At the r2SCAN level, IrRuYZr in P4mm shows a bare intraband plasma frequency ħω_p of 3.54 eV, a minimum unscreened ħω_p over polarizations of 3.46 eV, a lowest volume plasmon energy Ep of 11.53 eV, a localized surface plasmon resonance quality factor −ε1/ε2 at 633 nm of 0.19, a fraction of incident sunlight absorbed by an opaque specimen of 42 % and a T_lum (film thickness 10 nm) of 33 %. At the r2SCAN level, CMg2Y6 in C2/m shows a bare intraband plasma frequency ħω_p of 1.16 eV, a minimum unscreened ħω_p over polarizations of 0.88 eV, a lowest volume plasmon energy Ep of 11.35 eV, a localized surface plasmon resonance quality factor −ε1/ε2 at 633 nm of 0.05, a fraction of incident sunlight absorbed by an opaque specimen of 48 % and a T_lum (film thickness 10 nm) of 36 %. At the r2SCAN level, Au6BaSi2 in P4/mmm shows a bare intraband plasma frequency ħω_p of 4.91 eV, a minimum unscreened ħω_p over polarizations of 4.20 eV, a lowest volume plasmon energy Ep of 11.38 eV, a localized surface plasmon resonance quality factor −ε1/ε2 at 633 nm of 0.17, a fraction of incident sunlight absorbed by an opaque specimen of 37 % and a T_lum (film thickness 10 nm) of 22 %. According to r2SCAN, Sc2MgInC in P4/mmm has a bare intraband plasma frequency ħω_p of 4.05 eV, a minimum unscreened ħω_p over polarizations of 3.91 eV, a lowest volume plasmon energy Ep of 12.93 eV, a fraction of incident sunlight absorbed by an opaque specimen of 50 %, a T_lum (film thickness 10 nm) of 37 % and a width of the photon-energy range with hyperbolic dispersion of 0.00 eV. According to r2SCAN, Cu9Al2Ge in P4/mmm has a bare intraband plasma frequency ħω_p of 7.64 eV, a minimum unscreened ħω_p over polarizations of 7.34 eV, a lowest volume plasmon energy Ep of 16.89 eV, a localized surface plasmon resonance quality factor −ε1/ε2 at 633 nm of 1.7, a fraction of incident sunlight absorbed by an opaque specimen of 24 % and a T_lum (film thickness 10 nm) of 41 %. According to r2SCAN, C2Ga2MoTa3 in P3m1 has a bare intraband plasma frequency ħω_p of 4.52 eV, a minimum unscreened ħω_p over polarizations of 2.21 eV, a lowest volume plasmon energy Ep of 21.65 eV, a fraction of incident sunlight absorbed by an opaque specimen of 44 %, a T_lum (film thickness 10 nm) of 27 % and a width of the photon-energy range with hyperbolic dispersion of 0.00 eV. According to r2SCAN, Ag4Au3Ga2 in C2/m has a bare intraband plasma frequency ħω_p of 6.76 eV, a minimum unscreened ħω_p over polarizations of 6.29 eV, a localized surface plasmon resonance quality factor −ε1/ε2 at 633 nm of 1.4, a fraction of incident sunlight absorbed by an opaque specimen of 21 %, a T_lum (film thickness 10 nm) of 29 % and a width of the photon-energy range with hyperbolic dispersion of 0.00 eV. According to r2SCAN, Mg3Pd4Ga4 in Immm has a bare intraband plasma frequency ħω_p of 5.27 eV, a minimum unscreened ħω_p over polarizations of 4.82 eV, a lowest volume plasmon energy Ep of 13.26 eV, a localized surface plasmon resonance quality factor −ε1/ε2 at 633 nm of 0.98, a fraction of incident sunlight absorbed by an opaque specimen of 25 % and a T_lum (film thickness 10 nm) of 28 %.